First-principles data

r2SCAN+rVV10 run on Ag2HgSI2 (Cmc21), (310) surface finished: surface energy per unit area = 0.22 J m⁻²